DFT results

Cd2TeSSe4 in C2/m, 1 + 1 superlattice
functional: revTPSS
density of states within about 0.4 eV of the Fermi level: 0.170 states/eV per atom

Pd2CuNiIn4Bi2 in P3m1, 1 + 1 superlattice
functional: MS2
density of states within about 0.4 eV of the Fermi level: 0.429 states/eV per atom

LaAlY2Ag4 in P4/mmm, 1 + 1 superlattice
functional: mBEEF
density of states within about 0.4 eV of the Fermi level: 0.649 states/eV per atom

Y2SnGe in Amm2, 1 + 1 superlattice
functional: LAK
density of states within about 0.4 eV of the Fermi level: 0.463 states/eV per atom

Ru2NiAl in Fm-3m
functional: r2SCAN+SOC
density of states within about 0.4 eV of the Fermi level: 0.976 states/eV per atom

Nb2Mo2C3 in R-3m, 2 + 2 superlattice
functional: SOGGA
density of states within about 0.4 eV of the Fermi level: 0.464 states/eV per atom

LaNiSnGe in Cmcm
functional: r2SCAN
density of states within about 0.4 eV of the Fermi level: 0.411 states/eV per atom

TaMoIr4Co2 in Pm, 1 + 1 superlattice
functional: PBEsol
density of states within about 0.4 eV of the Fermi level: 0.683 states/eV per atom